Computed values

An I atom (bonded to Hf, and to 3 Cu of the surface; one of 2 alike) of intact adsorbed HfI4 on bare Cu(111) (coverage 1.14 per nm²) was studied in r2SCAN ΔSCF on r2SCAN+rVV10 geometries (remark: not checked against measurements), where its chemical shift of the iodine 3d5/2 binding energy relative to iodine bonded to hafnium in HfI4 vapour, corrected by adding the work function of the adsorbate-free surface equals -1.60 eV, its initial-state component of the I 3d5/2 binding energy shift with respect to I bound to Hf in gaseous HfI4, vacuum-referenced by adding the adsorbate-free surface's work function equals 0.79 eV and its I 3d5/2 final-state shift (screening part only) vs. Hf-bonded I in HfI4(g), after adding the adsorbate-free surface work function equals -2.39 eV. The reaction O-[C3H9Si]* + Ti(NMe2)4 → O-Ti(NMe2)3* + [C3H9Si]NMe2 (Ti(NMe2)4 = tetrakis(dimethylamido)titanium) at a full inhibitor layer of (dimethylamino)trimethylsilane (bound by SiMe3(NMe2) + H* → SiC3H9* + C2H7N; 3.4 per nm²) on a-TiO2 with an OH site density of 4.1 sites/nm² (1.46 nm² cell, gas at 10 Pa) was studied in transition-state theory on rev-vdW-DF2//r2SCAN+rVV10 (remark: not checked against measurements; an unconfirmed saddle; one patch of a glass that a learned potential made; with estimated vibrations), where its Arrhenius E_a of the reaction from the adsorbed state at 250 °C equals 2.52 eV, its log10 of the forward rate constant from the adsorbed state (s⁻¹) at 250 °C equals -16.7, its decadic logarithm of the reverse reaction rate constant, k in s⁻¹, at 250 °C equals 1.6 and its log10 of the reaction probability per impingement at T = 250 °C equals -31.0. rutile-phase TiO2 doped substitutionally with 1 In in place of Ti and interstitially with 1 H per 8 formula units (lowest arrangement found, stress-free, space group P1, the ideal rutile cell's axes a ≤ b) was studied in GGA-PBEsol (remark: the same calculation in r2SCAN+rVV10 missed its lab check; undoped rutile TiO2 comes out much too soft), where its soft TO mode frequency for E ∥ a equals 67 cm-1, its soft-mode frequency along the b axis equals 67 cm-1, its c-axis soft-mode frequency equals 110 cm-1, its relative weight of the soft mode in the phonon part of the permittivity (E ∥ a) equals 0.23, its fraction of the b-axis ionic permittivity due to the soft mode equals 0.25 and its soft-mode fraction of the ionic dielectric constant along c equals 0.12. Within r2SCAN+rVV10, the reaction Ge2H6(g) + H* → GeH3* + GeH4(g) (exchange with a surface group; the molecule's Ge atom gives one of its own H atoms to the leaving group, and takes the surface's) at a surface Ge atom next to Ge on Si(001)-(2×1):H (2.36 nm² cell) is found to have a zero-point correction to E_a from the adsorbed state of -0.10 eV, a zero-point vibrational energy (ZPVE) correction to the TS energy, relative to the separated reactants of -0.07 eV, a zero-point energy correction to the adsorption energy before reaction of 0.03 eV and a difference in zero-point energy between the separated products and the separated reactants (products minus reactants) of -0.02 eV. Within r²SCAN, an O atom (bonded to 1 In and 2 Ga; 2.78 Å from the defect) at an O vacancy holding two H (charge 0; as two H on metals; the missing O was bonded to 2 Ga and 1 Zn; nearest metals Ga at 1.7 Å, Ga at 1.9 Å, Zn at 3.4 Å, In at 3.9 Å and Ga at 4.1 Å) in amorphous InGaZnO4 of low density (5.24 g/cm³) (remark: such values missed their lab check; a learned potential made the glass) is found to have a ¹⁷O QCC (C_Q) of 5.63 MHz and an asymmetry parameter η of the electric field gradient tensor of 0.62. Within RPBE on r2SCAN geometries, Ag on a lattice site in cubic Ir in Fm-3m, no. 225 (remark: not checked against measurements) is found to have an impurity formation energy of Ag with μ_Ag = E_bulk(Ag) of 1.51 eV. Within r2SCAN+rVV10 with HSE06 band edges, a F-for-Te substitution in α-GeTe (remark: spin-orbit coupling matters here, and is left out; this method missed its lab check) is found to have a transition level ε(+1/−1) measured from the VBM of 0.52 eV and a transition level ε(+1/−1) measured down from the CBM of 0.20 eV. An Y-for-C substitution in 3C-SiC (charge +3, Y relaxed off the site, no free-carrier scattering, 1e20 defects/cm³) was studied in PBEsol (partly with r2SCAN force constants) + T-matrix and Boltzmann transport (remark: the same calculation in r2SCAN missed its lab check on dopants that give free carriers; the defect's scattering is probably a little low; from a small supercell, whose images affect the defect strongly), where its average inverse relaxation time for phonon-defect scattering at 2 THz equals 3.3 ns⁻¹, its average inverse relaxation time for phonon-defect scattering at 3 THz equals 500 ns⁻¹, its average inverse relaxation time for phonon-defect scattering at 4 THz equals 56 ns⁻¹, its average inverse relaxation time for phonon-defect scattering at 6 THz equals 130 ns⁻¹, its average inverse relaxation time for phonon-defect scattering at 8 THz equals 200 ns⁻¹ and its average inverse relaxation time for phonon-defect scattering at 12 THz equals 190 ns⁻¹. Within GGA-PBEsol, Sr/Zr co-substituted wurtzite GaN with cation-site fractions of 8.33% Sr and 8.33% Zr (stress-free, one quasi-random Ga40Sr4Zr4N48 cell, uniform polarization reversal through the layered hexagonal structure) (remark: not checked against measurements) is found to have an activation barrier for ferroelectric switching of 353.7 meV per formula unit, an energy difference between the reversed and initial states at fixed dopant positions of 19.0 meV per formula unit and a P_s = ΔP/2 along the c axis of 122.7 μC/cm2. MoCl5 adsorbed on a full inhibitor layer of bis(dimethylamino)dimethylsilane (bound by SiMe2(NMe2)2 → SiC6H17N2* + ½ H2; 2.0 per nm²) on clean (110) facet of Mo (1.54 nm² cell, gas at 10 Pa) was studied in transition-state theory on optB88-vdW//r2SCAN+rVV10 (remark: not checked against measurements; the adsorbed precursor is ionized, so this holds only at about one per cell; with estimated vibrations), where its log₁₀ of the equilibrium fractional surface coverage of the undissociated molecule at 400 °C, reactions excluded equals 0.0. Within r2SCAN+rVV10, rutile TiO2 with 1 Ti replaced by Zr in a supercell of 8 formula units ((110) film clamped to the lattice of RuO2, space group P1) (remark: not checked against measurements; functionals give different space groups; for one orientation of the dopants) is found to have a Zr-site ECoN of 5.7, a greatest distance of any Zr atom from its ideal site of 0.21 Å and a greatest distance of any O atom from its ideal site of 0.18 Å. the gas-phase dissociation SiF3(NEtMe) → SiF3 + NEtMe was studied in CCSD(T)//ωB97X-D3(BJ) (remark: not checked against measurements), where its ΔE_diss(0 K) equals 4.59 eV. N on O's site in amorphous In-Ga-Zn oxide (In:Ga:Zn = 2:3:1) was studied in HSE06 (relaxed in HSE06) (remark: a learned potential made the glass; not checked against measurements, and a related check on crystals missed), where its standard deviation over sites of the effective correlation energy U equals 0.61 eV. A Si atom (bonded to 3 Ru of the surface) of intact adsorbed SiH3 on bare Ru(0001) (coverage 0.99 per nm²) was studied in r2SCAN ΔSCF on r2SCAN+rVV10 geometries (remark: not checked against measurements; at best metastable, as a reacted form is lower), where its ΔE_B(Si 2p3/2) relative to Si bound to 4 H in SiH4(g), with the adsorbate-free work function φ added to the Fermi-referenced E_B equals -2.96 eV, its Si 2p3/2 BE shift due to initial-state effects, relative to Si with bonds to 4 H in SiH4 vapor, with the adsorbate-free surface's WF added equals 1.30 eV and its core-hole relaxation component of the silicon 2p3/2 binding energy shift relative to Si bonded to 4 H in an isolated SiH4 molecule, vacuum-aligned by adding the work function of the adsorbate-free slab equals -4.26 eV. Within scalar-relativistic LDA, an isolated pair of neutral Au and Bi atoms (lowest electronic state found, classical scattering by the repulsive part of the potential, by centre-of-mass energy) (remark: not checked against measurements) is found to have a σ_MT(E = 100 eV) of 6.16 Å², a σ_MT(E = 300 eV) of 4.16 Å², a σ_MT(E = 1000 eV) of 2.46 Å² and a σ_MT(E = 3000 eV) of 1.42 Å². one Co atom on free-standing pristine monolayer 1H-MoSe2 was studied in rev-vdW-DF2 on r2SCAN+rVV10 geometries (remark: not checked against measurements), where its through-plane migration barrier across the sheet from the landing site equals 0.85 eV. the dissociative (e,2e) ionization of gas-phase CF3OH to OH⁺ and neutral CF3 (parent molecule: trifluoromethanol) was studied in B2GP-PLYP-D3(BJ)//ωB97X-D3(BJ) (remark: this method's mean absolute error is over its lab check's limit), where its minimum energy thermochemically required for the reaction at 0 K equals 17.67 eV. Within RPBE//rev-vdW-DF2, the reaction Ni(acac)* → Ni* + acac* on Al/Ni-terminated NiAl(110) precovered with 6.4 O per nm² (0.94 nm² cell, acac: acetylacetonate) (remark: the surface itself rearranges; the saddle has no imaginary mode on a rigid slab; the search may have missed a lower arrangement of the layer) is found to have an E_TS − E_IS, with the adsorbed reactant as initial state of 1.24 eV. Within r2SCAN+rVV10, one CH4 molecule in amorphous SiO2 of ordinary density, built by bond switching (at one cell's lowest site, centred 3.07 Å from the nearest atom of the undisturbed glass, closest contact H to O 2.56 Å, at rest) (remark: the glass is a bond-switching model) is found to have a harmonic vibrational frequency of the guest's 13th highest mode with the glass atoms frozen of 150 cm-1, a harmonic vibrational frequency of the guest's 14th highest mode with the glass atoms frozen of 110 cm-1 and a harmonic vibrational frequency of the guest's 15th highest mode with the glass atoms frozen of 90 cm-1. Within HSE06-D3(BJ)//r2SCAN+rVV10, MoCl5 adsorbed on a full inhibitor layer of CF3COOH (bound by CF3COOH + OH* → C2O2F3* + H2O; 3.6 per nm²) on a-Al2O3 with an OH site density of 7.2 sites/nm² (1.11 nm² cell) (remark: not checked against measurements; includes a rearrangement of the surface; one patch of a glass that a learned potential made; the slab has a lower form) is found to have an adsorption energy of the intact molecule, negative when bound of -0.76 eV. Within ωB97M-V/C-PCM//B3LYP-D4, the aqueous cleavage of the Si-O bond of Si(OSi(OH)3)2F-OSi(OH)3 (a cluster model of SiO2) by HF2⁻ (3 further explicit waters, etchant at 1 mol/L, associative path) (remark: this method missed its lab check) is found to have a free energy of activation ΔG_act (25 °C, max. rise from reactants or any prior minimum) of 58.0 kJ/mol and a per-bond log10 TST rate (rate in s⁻¹) for 1 M etchant at T = 25 °C of 2.6. HfCl4 adsorbed on a full inhibitor layer of acetic acid (bound by AcOH + OH* → C2H3O2* + H2O; 4.1 per nm²) on Mo native oxide, modeled as a-MoO3 with 4.1 OH/nm² (1.46 nm² cell) was studied in r2SCAN+rVV10 (remark: not checked against measurements; a structure isn't fully relaxed; includes a rearrangement of the surface; one patch of a glass that a learned potential made; the reference layer relaxed to a lower form), where its adsorption energy of the intact molecule, negative when bound equals -1.41 eV. The reaction AsH3(g) → AsH2* + H* (dissociative adsorption) at the two atoms of one dimer (bare As and bare As) on clean GaAs(001)-(2×4)β2 (the dimer is a top one, 2.55 nm² cell) was studied in r2SCAN+rVV10 (remark: this method missed its lab check on barriers; a higher saddle may lie on the way), where its E_TS − E(separated reactants) equals 1.66 eV and its reverse barrier height E_b,rev equals 0.39 eV. Within r²SCAN, an interstitial N2 molecule in a-InGaZnO of composition In:Ga:Zn = 4:1:1 (charge 0, as an N2 molecule, with N bonded to In at 2.41 Å, and N bonded to no metal) (remark: a learned potential made the glass) is found to have a N–N bond distance of 1.094 Å, a highest local vibrational mode frequency of the defect (harmonic, frozen host) of 2384 cm-1 and a mean q_Bader of that N of -0.05 e. Within r2SCAN+rVV10, an unsupported 4-cation-layer (001) slab cleaved from ferroelectric o-ZrO2 (Pca21) (polar axis c, with 2 H2O taken up on each face and 1 × (H⁺ taken off on the positive face and H⁺ added on the negative face) per 27 Å² cell) (remark: not checked against measurements) is found to have an average cation Bader charge in cation layer 1 (counted from the positive polar surface) of 2.69 e, an average cation Bader charge in cation layer 2 (counted from the positive polar surface) of 2.68 e, an average cation Bader charge in cation layer 3 (counted from the positive polar surface) of 2.68 e and an average cation Bader charge in cation layer 4 (counted from the positive polar surface) of 2.69 e. gaseous GeS (name: germanium monosulfide) was studied in binary-encounter-Bethe (BEB) theory on Hartree-Fock orbitals with an ωB97M-V threshold (remark: not checked against measurements), where its total electron-impact ionization cross section at 12 eV equals 1.00 Å², its total electron-impact ionization cross section at 15 eV equals 2.53 Å², its total electron-impact ionization cross section at 20 eV equals 4.53 Å², its total electron-impact ionization cross section at 30 eV equals 6.68 Å², its total electron-impact ionization cross section at 50 eV equals 7.78 Å² and its total electron-impact ionization cross section at 70 eV equals 7.60 Å². Within RPBE, the Ru_Ni substitutional defect at the (110) twin boundary of MnP-type NiSi (1.47 solute atoms per nm²) (remark: not checked against measurements) is found to have a most-stable-site segregation energy, bulk NiSi same-site reference, negative when bound of -0.10 eV. gaseous MnCl(CO)5 (name: pentacarbonylchloromanganese) was studied in B2GP-PLYP-D3(BJ)//ωB97X-D3(BJ) (remark: not checked against measurements; spin-contaminated), where its AEA equals 1.41 eV and its vertical detachment energy (VDE) of the anion equals 2.22 eV. Within RPBE//rev-vdW-DF2, CHCHCHC adsorbed on Al-terminated θ-CuAl2(001) (remark: the same calculation in rev-vdW-DF2 missed its lab check) is found to have a formation energy relative to CH4(g) and H2(g) of 5.87 eV. anion-substituted WZ Zn0.67Mg0.33O ([Se] = 2.08% of anions) (stress-free, one quasi-random Zn32Mg16O47Se cell) was studied in r2SCAN+rVV10, where its average QTAIM atomic charge of Zn equals 1.26 e, its average QTAIM atomic charge of Mg equals 1.74 e, its average QTAIM atomic charge of O equals -1.43 e and its average QTAIM atomic charge of Se equals -0.93 e. Within HSE06 (relaxed in HSE06), V_O defect in amorphous In-Ga-Zn oxide, In/Ga/Zn = 2/1/1 (171-atom sample no. 4, Fermi level at the conduction band minimum, against ½O2) (remark: a learned potential made the glass; not checked against measurements) is found to have an E_f at the most stable site (q = 0) of 2.47 eV. SiH3 adsorbed on Si-terminated TaSi2(10-12) precovered with 9.2 Cl per nm² (1.53 nm² cell) was studied in RPBE//rev-vdW-DF2 (remark: the same calculation in rev-vdW-DF2 missed its lab check on clean surfaces; the surface itself rearranges; the layer rearranges into a higher form than its reference, and a lower one may exist; may include a further rebuilding of the surface; the layer is metastable), where its formation energy relative to SiH4(g) and H2(g) equals 1.70 eV and its adsorption energy penalty vs. the clean surface (positive = weaker binding) equals 2.07 eV.